{"compound": "gas-phase electron-impact dissociative ionization CoH2Cl + e⁻ → CoH2⁺ (rearranged) + Cl + 2e⁻", "method": "PBE0-D3(BJ)//ωB97X-D3(BJ)", "remark": "not checked against measurements; a ground state's spin is unsure; a species has a lower, rearranged form", "thermochemical threshold energy at 0 K [eV]": 9.55}
{"compound": "ion-pair production in the gas phase (e + WCl3 → WCl2⁺ + Cl⁻ + e)", "method": "CCSD(T)//ωB97X-D3(BJ)", "remark": "not checked against measurements", "thermochemical threshold energy at 0 K [eV]": 8.83}
{"compound": "the gas-phase dissociative electron attachment e⁻ + BHFCl → BFCl⁻ + H", "method": "r2SCAN-D4//ωB97X-D3(BJ)", "remark": "not checked against measurements", "thermochemical threshold energy at 0 K [eV]": 3.18}
{"compound": "ion-pair production in the gas phase (e + GeI2 → GeI⁺ + I⁻ + e)", "method": "r2SCAN-D4//ωB97X-D3(BJ)", "remark": "not checked against measurements", "thermochemical threshold energy at 0 K [eV]": 7.02}